Calculations on a neutral zinc-on-magnesium antisite defect (Zn_Mg) (site 1 of 2) in Zn2MgO3 (space group P3m1, #156) (36-atom cell) with GGA-PBEsol yield an average outward displacement of the defect's nearest neighbors of 0.009 Å and a largest displacement of a host atom of 0.021 Å.
Calculations on a neutral Si vacancy in orthorhombic MgSiN2 (space group Pna21) (32-atom cell) with GGA-PBEsol yield an average outward displacement of the defect's nearest neighbors of 0.209 Å and a largest displacement of a host atom of 0.294 Å.
With r²SCAN, we obtain for a neutral phosphorus-on-sulfur antisite defect (P_S) in GaZnPS (space group R3m, #160) (28-atom cell) an average outward displacement of the defect's nearest neighbors of -0.062 Å and a largest displacement of a host atom of 0.088 Å.
With GGA-PBE, we obtain for a neutral Ge vacancy (site 1 of 2) in CdZnGe2O6 (space group R3) (40-atom cell) an average outward displacement of the defect's nearest neighbors of 0.349 Å and a largest displacement of a host atom of 0.532 Å.
Calculations on a neutral Si-on-Ge antisite in Si4GeSn3 (space group R3m) (32-atom cell) with GGA-PBEsol yield an average outward displacement of the defect's nearest neighbors of -0.041 Å and a largest displacement of a host atom of 0.042 Å.
Calculations on a neutral C vacancy in TiNbC2 (space group R-3m) (28-atom cell) with GGA-PBEsol yield an average outward displacement of the defect's nearest neighbors of 0.089 Å and a largest displacement of a host atom of 0.102 Å.
With GGA-PBEsol, we obtain for a neutral titanium monovacancy (V_Ti) (site 3 of 3) in MoTi3Si4 (space group Pmmm, #47) (under -1.5% of biaxial strain in the (010) plane (on the ordered crystal's own axes), 32-atom cell) an average outward displacement of the defect's nearest neighbors of -0.073 Å and a largest displacement of a host atom of 0.209 Å.
With GGA-PBEsol, we obtain for a neutral sulfur monovacancy (V_S) in rock salt NdS (32-atom cell) an average outward displacement of the defect's nearest neighbors of 0.030 Å and a largest displacement of a host atom of 0.030 Å.
Calculations on a neutral tin-on-calcium antisite defect (Sn_Ca) in SnLaCa (space group P63/mmc, #194) (36-atom cell) with GGA-PBE yield an average outward displacement of the defect's nearest neighbors of -0.125 Å and a largest displacement of a host atom of 0.332 Å.
Calculations on a neutral oxygen monovacancy (V_O) (site 1 of 2) in AlGa3O6 (space group R3, #146) (40-atom cell) with r²SCAN yield an average outward displacement of the defect's nearest neighbors of -0.067 Å and a largest displacement of a host atom of 0.468 Å.
With r2SCAN+rVV10, we obtain for a neutral tellurium-on-hafnium antisite defect (Te_Hf) in MoHfSe3Te (space group P3m1, #156) (24-atom cell) an average outward displacement of the defect's nearest neighbors of 0.193 Å and a largest displacement of a host atom of 0.235 Å.
With GGA-PBE, we obtain for a neutral silicon monovacancy (V_Si) (site 3 of 10) in GeSi5 (space group P3m1, #156) (48-atom cell) an average outward displacement of the defect's nearest neighbors of 0.413 Å and a largest displacement of a host atom of 0.674 Å.